Computed values

## vacancy-compensated layered hexagonal Al₀.₇₅Sc₀.₂₅N (buckling fixed at zero, 12.5 cation% Ca, 4.17% of N sites vacant), zero pressure, one Al₃₀Sc₁₂Ca₆N₄₆ SQS
HSE06 on r2SCAN+rVV10 geometries results
remark: not checked against measurements; an electronic state is unsure
energy relative to the wurtzite phase: 85.3 meV per formula unit

## Lu-doped layered hexagonal GaN (8.33% of cation sites, layers held flat), zero pressure, one Ga₄₄Lu₄N₄₈ SQS
r²SCAN results
remark: not checked against measurements
energy relative to the wurtzite phase: 422.8 meV per formula unit

## cubic rocksalt (B1) GaN with 8.33% yttrium substitution on the cation sublattice, zero pressure, one Ga₄₄Y₄N₄₈ SQS
DFT-LDA results
remark: the same calculation in r2SCAN+rVV10 missed its lab check
energy relative to the wurtzite phase: 721.6 meV per formula unit

## cubic rocksalt (B1) GaN with 25% ytterbium substitution on the cation sublattice, zero pressure, one Ga₃₆Yb₁₂N₄₈ SQS
r2SCAN+rVV10 results
remark: this method missed its lab check
energy relative to the wurtzite phase: 517.4 meV per formula unit

## cubic rocksalt (B1) GaN with calcium and germanium substituting 8.33% and 8.33% of the cations, respectively, zero pressure, one Ga₄₀Ca₄Ge₄N₄₈ SQS
GGA-PBEsol results
remark: the same calculation in r2SCAN+rVV10 missed its lab check
energy relative to the wurtzite phase: 661.5 meV per formula unit

## zinc blende Ga0.75Sc0.25N with Lu on 12.5% of the cation sites, stress-free, one quasi-random Ga30Sc12Lu6N48 cell
r2SCAN+rVV10 results
remark: not checked against measurements
energy relative to the wurtzite phase: 73.9 meV per formula unit

## planar-constrained hexagonal h-AlN with 8.33% of the cations replaced by B and 8.33% by Lu, zero pressure, one Al₄₀B₄Lu₄N₄₈ SQS
GGA-PBEsol results
remark: not checked against measurements
energy relative to the wurtzite phase: 229.6 meV per formula unit

## cubic rocksalt (B1) AlN with 4.17% ytterbium substitution on the cation sublattice, zero pressure, one Al₄₆Yb₂N₄₈ SQS
r2SCAN+rVV10 results
remark: this method missed its lab check
energy relative to the wurtzite phase: 317.1 meV per formula unit

## sphalerite-type GaN with Ca and Si occupying 4.17% and 4.17% of the cation sublattice, respectively, zero pressure, one Ga₄₄Ca₂Si₂N₄₈ SQS
GGA-PBEsol results
remark: not checked against measurements
energy relative to the wurtzite phase: 25.3 meV per formula unit

## zinc blende AlN doped with 25% In on the cation sites, zero pressure, one Al₃₆In₁₂N₄₈ SQS
HSE06 on r2SCAN+rVV10 geometries results
remark: not checked against measurements
energy relative to the wurtzite phase: 41.1 meV per formula unit

## cubic rocksalt (B1) GaN with 8.33% scandium substitution on the cation sublattice, zero pressure, one Ga₄₄Sc₄N₄₈ SQS
r²SCAN results
remark: the same calculation in r2SCAN+rVV10 missed its lab check
energy relative to the wurtzite phase: 792.0 meV per formula unit

## In-doped layered hexagonal Al₀.₆₇Sc₀.₃₃N (16.7% of cation sites, layers held flat), zero pressure, one Al₂₄Sc₁₆In₈N₄₈ SQS
r²SCAN results
remark: not checked against measurements
energy relative to the wurtzite phase: 133.3 meV per formula unit